Within r2SCAN, La₂Ag₇Al₃ (P2/m, No. 10) is found to have a La-site V_zz of 5.57 ×10²¹ V/m², a η of the EFG at La of 0.29, an abs(C_Q) for La of 27.7 MHz and a highest pure quadrupole resonance frequency of lanthanum of 5.89 MHz.